First-principles data

HSEsol run on Sc4PdIn3(110) (space group P4/mmm), 4.6 Å film finished: calculated E_g = 0.00 eV
r2SCAN run on Sc3RhGaAl2Sn2, (010) film, about 12 Å thick ({10-10} on the underlying hexagonal axes) finished: calculated E_g = 0.00 eV
PBEsol run on Zr3Ni4Si4 (space group Immm) finished: mean atomic volume = 14.0 Å³ per atom
SOGGA run on Au4In5Sn3 (space group Fmm2), neutral gold monovacancy, 24-atom cell (remark: doubtful) finished: density of electronic states g(E) within roughly 0.4 eV on either side of the Fermi level = 0.347 states/eV per atom
DD-RSH-CAM run on zinc sulphide (space group P3m1), bismuth atom occupying a sulfur lattice site (site 7 of 8), 1 in 24 (remark: doubtful: a missing or small moment may come from starting with too little spin, or none) finished: calculated maximum gap around the Fermi energy = 1.726 eV, net magnetic moment of the simulation cell (spin only) = 0.000 Bohr magnetons, maximum local spin moment = 0.000 Bohr magnetons; vs experiment: undoped ZnS (sphalerite, F-43m): band gap 3.54 eV (298 K)
optPBE-vdW run on NbRuCo, thin film exposing the (11-20) face, about 8 Å thick finished: work function φ = 4.82 eV
r2SCAN+D3(BJ)+SOC run on HfZr3Pd4Ge4 (space group Pm) finished: ΔH_mix relative to ZrPdGe (Pnma) and HfPdGe (Pnma) = -0.002 meV atom⁻¹
r2SCAN+SOC run on Sc4BBr3Cl2 (space group P-1), sulfur atom occupying a bromine lattice site (site 1 of 2), 1 in 9 finished: density of electronic states g(E) within roughly 0.4 eV on either side of the Fermi level = 0.372 states/eV per atom
MACE-MPA-0 (machine-learned potential) run on Sc2MnRh3 (space group Cmmm) finished: Voigt–Reuss–Hill shear modulus = 70.19 GPa, E_VRH = 181.8 GPa, Hill-averaged Poisson ratio = 0.295, aggregate compressional wave velocity V_P = 5.495 km s⁻¹, transverse wave speed c_T in a polycrystalline solid = 2.962 km s⁻¹, Debye temperature from elastic constants = 393.2 K
PBEsol run on Hf3IrAl3Si2 (space group P-62m), (10-10) surface, 17.0 Å film finished: density of electronic states g(E) within roughly 0.2 eV on either side of the Fermi level = 0.588 states/eV per atom
HSE12 run on Ir2B3 (space group P63/mmc) finished: calculated E_g = 0.00 eV
PBEsol run on Y8SbAs3Te4 (space group R-3m), neutral Y vacancy (next to 3 As and 3 Te), 32-atom cell finished: density of electronic states g(E) within roughly 0.4 eV on either side of the Fermi level = 0.305 states/eV per atom
LDA run on La2TeH4 (space group R-3m), P substituting for Te, 25% P (remark: doubtful: the moment doesn't fit the electron count, so bands are partly filled on this k-mesh) finished: calculated maximum gap around the Fermi energy = 1.236 eV, calculated E_LUMO − E_HOMO = 0.000 eV
MACE-MPA-0 (machine-learned potential) run on Ca3Ir2Zn3 (space group Cmcm) finished: mean atomic volume = 21.6 Å³ per atom
PBEsol run on Ta2NbHfO8 (space group Pmmm) finished: mean atomic volume = 11.9 Å³ per atom
MS2 run on Rh6SnPb (space group Cmmm) (remark: doubtful: it includes the strain energy of another functional's geometry) finished: formation energy from the elements = -0.17 eV per atom